[GGA-PBEsol] Al at the Σ5 (001) twist grain boundary in fcc Cu, 1.56 solute atoms per nm² (remark: the same calculation in r2SCAN missed its lab check): segregation energy from its most stable site in bulk Cu (negative if bound) (most stable site) = -0.13 eV
[GGA-PBEsol] Al diffusion along the coincidence interface of Cu(111) with N-terminated TiN(111), matched at 4:3 surface cells, rotated by 30°, TiN strained by -2.4% and -2.4% (remark: the same calculation in r2SCAN missed its lab check; an idealized interface): segregation energy from its most stable site in bulk Cu (negative if bound) = -0.63 eV